Simulation summary

At the PW6B95-D3(BJ)//ωB97X-D3(BJ) level, the gas-phase abstraction SiH(N(CH3)2)3 + Br → Si(N(CH3)2)3 + HBr shows an enthalpy of reaction at 298 K of 25.2 kJ/mol.
At the HSE06 on r2SCAN geometries level, an O vacancy holding one H (charge 0; as H on metal; the missing O was bonded to 4 In; nearest metals In at 2.0 Å, In at 2.3 Å, In at 2.4 Å, Ga at 3.4 Å and Ga at 3.6 Å) in In-Ga-O in the amorphous phase (In:Ga at. ratio 1:2) (remark: not checked against measurements; a learned potential made the glass; it may ionize in a larger cell; this form is never the stable one in HSE06) shows a root-mean-square width of the entire electron spin resonance spectrum arising from indium, gallium and hydrogen hyperfine interactions of 386.3 mT, a square root of the second central moment of the full EPR spectrum due to In, Ga and H hyperfine interactions without the nucleus contributing most of 64.9 mT and a spin participation number divided by the number of atoms in the cell (N ≈ 180) of 0.089.
At the DFT-PBEsol level, the band of the symmetric Mo-N stretch of NH2 bonded to two Mo (one mode per cell) at the reacting site after the step NH3 → NH2* + H* (NH3 dissociates at a bond to H) on clean Mo(110) surface (cell area 1.1 nm²) (remark: the product may have lower forms) shows an average length of the stretching bonds of 2.153 angstrom.
According to DFT-HSE06, a defect pair of a Zr dopant on a Hf site and an O vacancy in HfO2 (space group #29) (charge +1, spin 1/2, on the O site with 3 Hf at a mean 2.10 Å, about C1 symmetry, nucleus: Hf with 7 O at 2.04 to 2.26 Å, 6.43 Å from the atom with the most spin) (remark: the electron may be partly the host's own; the isotropic part lacks core polarization) has a Hf-177 isotropic HFCC of 15.2 MHz and an axial part (A∥ − A_iso)/2 of the ¹⁷⁷Hf hyperfine tensor of 0.55 MHz.